First-principles data

| formula | case | method | remark | log10(rate on oxidised W / rate on SiO₂) at 150 °C | log10(rate on oxidised W / rate on SiO₂) at 250 °C | log10(rate on oxidised W / rate on SiO₂) at 350 °C |
|---|---|---|---|---|---|---|
| natively oxidised tungsten (modelled by amorphous WO₃ with 4.1 OH per square nanometre) against amorphous SiO₂ with 4.1 OH per square nanometre | initial uptake of HfCl4 with no inhibitor, precursor at 10 Pa | transition-state theory on optB88-vdW//r2SCAN+rVV10 (no better than guessing on published processes) | r2SCAN+rVV10 missed its lab check on sticking probabilities; first steps on ideal surfaces, not a film's selectivity; one patch of a glass that a learned potential made; the slab has a lower form; this approach missed its lab check on selectivity | 0.0 | 0.0 | 0.1 |